Ta4NbN5 in P-6m2
functional: r2SCAN meta-GGA
remark: doubtful: the average over energy may be far from the value at the Fermi level itself, and can even change the other way
density of states N(E) averaged over approximately E$_F$ ± 0.4 eV: 0.047 states/eV per atom

ε-Cu$_3$Sn in Pmmn
functional: DFT-LDA
density of states N(E) averaged over approximately E$_F$ ± 0.4 eV: 0.265 states/eV per atom

SnGe7 in Amm2
functional: r2SCAN+rVV10
density of states N(E) averaged over approximately E$_F$ ± 0.4 eV: 0.040 states/eV per atom

Fe$_3$Mn$_2$Ni$_7$ in Fmmm, silver-on-nickel substitution (Ag$_\text{Ni}$) (next to 4 Fe, 4 Mn and 4 Ni), 4.76% Ag
functional: r2SCAN meta-GGA
density of states N(E) averaged over approximately E$_F$ ± 0.4 eV: 0.609 states/eV per atom
degree of spin polarisation around E$_F$: -54.56 %
cell spin magnetic moment: 64.64 μ_B
maximum local spin moment: 3.604 μ_B

IrO$_2$ (iridium(IV) oxide) in P4$_2$/mnm, neutral oxygen self-interstitial (O$_\text{i}$), 24-atom cell
functional: DFT (PBEsol)
density of states N(E) averaged over approximately E$_F$ ± 0.4 eV: 0.450 states/eV per atom

PtSTe in P3m1
functional: DFT (PBE)
density of states N(E) averaged over approximately E$_F$ ± 0.4 eV: 0.279 states/eV per atom

MgO$_2$Pt in R$\bar{3}$m, aluminum-on-platinum substitution (Al$_\text{Pt}$), 1 in 7
functional: DFT (PBE)
density of states N(E) averaged over approximately E$_F$ ± 0.4 eV: 0.658 states/eV per atom

CHf$_4$N$_3$ in Pm$\bar{3}$m, tantalum-on-hafnium substitution (Ta$_\text{Hf}$) (next to 2 C and 4 N), 1 in 16
functional: DFT (PBE)
density of states N(E) averaged over approximately E$_F$ ± 0.4 eV: 0.286 states/eV per atom

PdPtSi in P$\bar{6}$2m
functional: DFT (PBE)
remark: doubtful
density of states N(E) averaged over approximately E$_F$ ± 0.4 eV: 0.189 states/eV per atom

Ir$_2$PdPtSi$_4$ in Pm
functional: DFT (PBEsol)
density of states N(E) averaged over approximately E$_F$ ± 0.4 eV: 0.175 states/eV per atom

rutile-type osmium(IV) oxide, neutral interstitial boron (B$_\text{i}$), 24-atom cell
functional: DFT-LDA
density of states N(E) averaged over approximately E$_F$ ± 0.4 eV: 0.465 states/eV per atom

CoAl3 in P4/mmm, Mn substituting for Co, 1 in 8
functional: DFT (PBEsol)
density of states N(E) averaged over approximately E$_F$ ± 0.4 eV: 0.499 states/eV per atom
degree of spin polarisation around E$_F$: -6.29 %
cell spin magnetic moment: 1.855 μ_B
maximum local spin moment: 1.828 μ_B

Hf$_2$InLiRh$_4$ in R$\bar{3}$m
functional: RPBE
density of states N(E) averaged over approximately E$_F$ ± 0.4 eV: 0.296 states/eV per atom

NbS$_8$SnW$_2$ in P$\bar{6}$m2
functional: GFN1-xTB (tight binding)
remark: doubtful: it relaxed to a cell whose proportions differ from the given one's by over 8%
density of states N(E) averaged over approximately E$_F$ ± 0.4 eV: 0.284 states/eV per atom

body-centered cubic columbium, neutral interstitial nitrogen (N$_\text{i}$), 32-atom cell
functional: PW91
density of states N(E) averaged over approximately E$_F$ ± 0.4 eV: 1.167 states/eV per atom

PtSSe$_3$Sn in P3m1, neutral sulfur monovacancy (V$_\text{S}$), 24-atom cell
functional: vdW-DF-cx
density of states N(E) averaged over approximately E$_F$ ± 0.4 eV: 0.196 states/eV per atom